First-principles data

Calculations on ordered Hf<sub>0.5</sub>Zr<sub>0.5</sub>O<sub>2</sub> (P-4m2) (under 8 GPa) with r2SCAN meta-GGA yield a calculated E<sub>gap</sub> of 4.78 eV.